Computed values

formula & space group & system & functional & result \\
\hline
SrPb3Po4 & Pm-3m & - & DFT (PBEsol) & orientationally averaged effective hole mass (harmonic average) 0.144 mₑ; Voigt–Reuss–Hill shear modulus 22.41 GPa; E_Hill 56.50 GPa; c11 109.8 GPa; c12 4.16 GPa \\
infinite-layer LaNiO2 & - & +0.8% [001] uniaxial strain & hybrid DFT (HSE06) & calculated band gap E_g 0.00 eV \\
Ta2HfS2Se4 & P3m1 & at 4 GPa & r2SCAN+D3(BJ) & volumetric strain -7.630 % \\
AlB2-type TiB2 & P6/mmm & +3.38% shear strain between [1-100] and [11-20] & hybrid DFT (HSE06) & density of states within about 0.2 eV of the Fermi energy 0.097 states/eV per atom; E(ε) − E(0) 9.604 meV per atom; τ 10.90 GPa \\